Simulation summary

crystal & case & method & remark & total kinetic energy of the slab atoms after 77.5 fs [eV] & total kinetic energy of the slab atoms after 226.7 fs [eV] & total kinetic energy of the slab atoms after 437.9 fs [eV] & total kinetic energy of the slab atoms after 639.8 fs [eV] & total kinetic energy of the slab atoms after 882.4 fs [eV] \\
\hline
non-crystalline SiO$_{2}$ with Si-CH$_{3}$ groups at 4.1 per nm² & one impact of a neutral 25 eV Xe atom, incident along the normal, on a line that passes 0.98 Å from H 1.2 Å above the top and 1.54 Å from H 1.4 Å above the top, slab at 0 K, depths below the host's highest atom, negative above it & r2SCAN molecular dynamics & the total energy wasn't well conserved; one trajectory, not a mean; a learned potential made the glass & 5.93 & 8.15 & 6.06 & 4.06 & 2.72 \\